Computed values

[PBE] Al-Pb compound Al3Pb (Pm-3m) (remark: doubtful): N(E) within ~0.4 eV of E_F = 0.480 states/eV per atom
[r2SCAN] cubic Nb3Sn, neutral Sn on the Nb site, 32-atom supercell (remark: doubtful: the average over energy may be far from the value at the Fermi level itself, and can even change the other way): N(E) within ~0.4 eV of E_F = 0.777 states/eV per atom
[r2SCAN+rVV10] Sn2S3Te (P3m1), neutral S on the Sn site (next to 6 S), 24-atom supercell: N(E) within ~0.4 eV of E_F = 0.248 states/eV per atom
[rev-vdW-DF2] TiTaSi4 (Amm2), neutral Ti-on-Si antisite (site 3 of 4), 30-atom cell: N(E) within ~0.4 eV of E_F = 0.420 states/eV per atom
[PBEsol] tungsten nitride (WN) (P6_3/mmc), neutral vacancy on the W sublattice (site 1 of 2), 32-atom supercell: N(E) within ~0.4 eV of E_F = 0.331 states/eV per atom
[r2SCAN+D3(BJ)] Ag-Cu-Sn compound Ag5CuSn2 (Pm): N(E) within ~0.4 eV of E_F = 0.256 states/eV per atom
[PBE] HfPtSe3Te (P3m1): N(E) within ~0.4 eV of E_F = 0.206 states/eV per atom
[r2SCAN] Sb4P3Cl3 (Pm): N(E) within ~0.4 eV of E_F = 0.117 states/eV per atom